Task: estimate the PBEsol ΔSCF on HSE06 geometries result for an O atom (bonded to 2 Al at 1.72 Å with an angle of 119°; 4.8 Å into the amorphous Al2O3 from the interface at the Ga face (0001) of GaN) in a stack of Al<sub>2</sub>O<sub>3</sub> on (0001) GaN (remark: atoms' shifts narrowly missed their lab check; one small model of the interface; the glass has partly ordered).
Answer: ΔBE(O 1s) vs. the amorphous Al<sub>2</sub>O<sub>3</sub> interior mean -0.84 eV, initial-state O 1s CLS (vs. a-Al<sub>2</sub>O<sub>3</sub> interior average) -0.58 eV and final-state (relaxation) component of the O 1s chemical shift referenced to the mean peak position inside the amorphous Al<sub>2</sub>O<sub>3</sub> -0.26 eV

Q: What does r²SCAN+rVV10 give for monoclinic (P21/c) ZrO2 with Sr on 3.12% of the cation sites and compensating vacancies on 1.56% of the O sites (clamped to the polar phase's (001) plane at +2% biaxial strain, in its own lowest orientation, one quasi-random Zr31SrO63 cell)?
A: The mean Bader net atomic charge on strontium is 1.59 e, the mean Bader net atomic charge on zirconium is 2.68 e and the mean Bader net atomic charge on oxygen is -1.34 e.

Q: What does r²SCAN-D4//ωB97X-D3(BJ) give for the gas-phase oxidative addition Rh(acac) + SiH4 → RhH(SiH3)(acac) (acac: acetylacetonate) (remark: the same calculation in ωB97M-V missed its lab check on transition metals' reaction enthalpies; a ground state's spin is unsure; the bond is only partly broken in the product)?
A: The heat of reaction ΔH at 298 K is -235.5 kJ mol⁻¹.

Q: What does LAK on r²SCAN geometries give for a Zn atom (bonded to 4 O at 1.90 to 2.02 Å) in a-InGaZnO (In:Ga:Zn = 1:3:2) (defect-free, quenched sample 7) (remark: such values missed their lab check; a learned potential made the glass)?
A: The ⁶⁷Zn quadrupole coupling constant (C_Q) is -16.8 MHz.

Q: What does HSE06//r²SCAN+rVV10 give for the removal of one surface atom as H2O(g) on reconstructed clean β-Ga<sub>2</sub>O<sub>3</sub>(010) surface after adsorption of 2.9 HBr molecules per nm² (1.37 nm² cell) (remark: not checked against measurements; an upper bound)?
A: The ΔE<sub>removal</sub> at the most favorable site found, with any ligands drawn from the surface is 1.92 eV.

Task: estimate the r2SCAN meta-GGA result for an interstitial oxygen atom paired with a boron-on-silicon substitution in 4H-carborundum (P6<sub>3</sub>mc) (4H polytype, charge -1, on the Si site with 4 C at 1.89 to 1.90 Å, atom: C with 1 O at 1.42 Å and 3 Si at 1.85 to 1.86 Å, 1.4 Å from the defect).
Answer: ground-state q<sub>Bader</sub>(C) -1.52 e and change in C Bader charge relative to the perfect crystal 1.21 e

Task: estimate the RPBE//rev-vdW-DF2 result for CCCCC adsorbed on Al/Co-terminated CoAl(110) (remark: the same calculation in rev-vdW-DF2 missed its lab check).
Answer: energy of formation from CH<sub>4</sub>(g) and H<sub>2</sub>(g) 9.91 eV

Q: What does r²SCAN + Boltzmann transport with a constant mean free path give for YNi4Si (Cmmm) (r2SCAN structure, axes c < a < b) (remark: not checked against measurements)?
A: The Δρ<sub>⊥</sub>/ρ<sub>0</sub> (orbital, averaged over three axes, Bλ = 100 T·nm) is 1.6 %, the Δρ<sub>⊥</sub>/ρ<sub>0</sub> (orbital, averaged over three axes, Bλ = 1000 T·nm) is 45 %, the longitudinal orbital magnetoresistance Δρ/ρ at Bℓ = 100 T nm, averaged over three axes is 0.91 % and the longitudinal orbital magnetoresistance Δρ/ρ at Bℓ = 1000 T nm, averaged over three axes is 23 %.